DFT results

Q: What does PBEsol give for CsCdP (space group P-6m2)?
A: The volume per atom is 31.5 Å^3/atom.

Task: estimate the HSE06 result for MgRhCuGa (space group F-43m, No. 216).
Answer: volume per atom 14.0 Å^3/atom

Task: estimate the r2SCAN+rVV10 result for ScCu4In (space group F-43m, No. 216) (ε_[001] = +2.4%, uniaxial).
Answer: volume per atom 14.3 Å^3/atom

Q: What does EAM (force field) give for AuAg (space group P4/nmm, No. 129)?
A: The volume per atom is 17.0 Å^3/atom.

Task: estimate the HSE06 result for Ag5Al (space group P4/mmm, No. 123) (ε_[100] = -0.75%, uniaxial).
Answer: volume per atom 17.2 Å^3/atom

Task: estimate the r2SCAN result for LaZn2Ge2 (space group P-3m1).
Answer: volume per atom 22.0 Å^3/atom

Q: What does PET-OMAD-S (machine-learned potential) give for BaZnAg2Ga (space group I4mm, No. 107)?
A: The volume per atom is 22.4 Å^3/atom.

Q: What does r2SCAN give for Ti6WO12 (space group R-3, No. 148)?
A: The volume per atom is 10.3 Å^3/atom.

Q: What does r2SCAN give for LaNi2B2C (space group I4/mmm, No. 139)?
A: The volume per atom is 11.6 Å^3/atom.

Q: What does r2SCAN+rVV10 give for Ba2HfMnO6 (space group Fm-3m, No. 225) (remark: not the ground state)?
A: The volume per atom is 12.9 Å^3/atom.

Q: What does HSE06 give for TlSe-type InGaTe2 (pressure: 2 GPa)?
A: The volume per atom is 28.4 Å^3/atom.

Q: What does OFR2 give for Pt8AgAu (space group P2/m, No. 10)?
A: The volume per atom is 15.4 Å^3/atom.